Simulation summary

We ran GGA-PBEsol on Sr2HfZrO6 [P4/mmm] (at 10 GPa) and found that its mean atomic volume is 13 A^3/atom.
When trigonal In2PSb [P3m1, #156] is calculated with vdW-DF-C09, the mean atomic volume is 30 A^3/atom.
We ran rigid-ion Morse (force field) on monoclinic Mg3ZnO4 [C2/m, #12] and found that its mean atomic volume is 9 A^3/atom.
We ran PET-OMAD-S (machine-learned potential) on rhombohedral GaBAs2 [R3m, #160] (under biaxial strain of +3% in the (0001) plane) and found that its mean atomic volume is 19 A^3/atom.